DFT results

1. BeTe(110) with an Au overlayer: r²SCAN with HSE06 band edges (remark: this method failed a lab check: a barrier's change between two contacts on one III–V crystal; this method failed a lab check: a barrier's change between two nitrides or other such compounds on Si or Ge) electron barrier 1.67 eV, hole barrier 0.74 eV
2. O-terminated diamond(100) with a PdGa overlayer: r²SCAN with HSE06 band edges (remark: this method failed its lab check) electron barrier 3.77 eV, hole barrier 1.53 eV
3. BeTe(001) with a Tm overlayer: r²SCAN with HSE06 band edges (remark: this method failed a lab check: a barrier's change between two contacts on one III–V crystal; this method failed a lab check: a barrier's change between two nitrides or other such compounds on Si or Ge; 4f levels left out) electron barrier 0.86 eV, hole barrier 1.55 eV
4. F4̄3m CdTe(110) covered by Pa3̄ CuS₂(110): r²SCAN+rVV10 with HSE06 band edges (remark: this method failed a lab check: a barrier's change between two metals on one substrate) electron barrier 0.53 eV, hole barrier 0.76 eV
5. P3̄m1 Ac₂O₃(0001) covered by Fm3̄m Co₂MnSn(111): r²SCAN+rVV10 with HSE06 band edges (remark: this method failed a lab check: a barrier's change between two metals on one substrate) electron barrier 1.49 eV, hole barrier 3.39 eV
6. GaN(101̄0) with an AuIn₂ overlayer: r²SCAN with HSE06 band edges (remark: this method failed its lab check) electron barrier 1.09 eV, hole barrier 2.06 eV
7. Pm-3m YMg(111) on R-3m B6O(0001): r²SCAN+rVV10 with HSE06 band edges (remark: this method failed a lab check: a barrier's change between two metals on one substrate) electron barrier -0.25 eV, hole barrier 3.06 eV
8. ZrGe2 on H-terminated diamond(001): r²SCAN with HSE06 band edges (remark: this method failed its lab check) electron barrier 4.89 eV, hole barrier 0.40 eV
9. ZnSe(001) with a Ti₅Ge₃ overlayer: r²SCAN with HSE06 band edges (remark: this method failed a lab check: a barrier's change between two contacts on one III–V crystal; this method failed a lab check: a barrier's change between two nitrides or other such compounds on Si or Ge) electron barrier 0.86 eV, hole barrier 1.43 eV
10. Amm2 BaTiO₃(100) covered by P6̄m2 WC(101̄0): r²SCAN+rVV10 with HSE06 band edges (remark: this method failed a lab check: a barrier's change between two metals on one substrate) electron barrier 1.35 eV, hole barrier 2.16 eV
11. F4̄3m AlSb(110) covered by I4/mcm CuAl₂(211): r²SCAN+rVV10 with HSE06 band edges (remark: this method failed a lab check: a barrier's change between two metals on one substrate) electron barrier 0.90 eV, hole barrier 0.65 eV
12. P3̄m1 CaZn₂As₂(0001) covered by Pbcn W₂C(101): r²SCAN+rVV10 with HSE06 band edges (remark: this method failed a lab check: a barrier's change between two metals on one substrate) electron barrier 0.83 eV, hole barrier 0.38 eV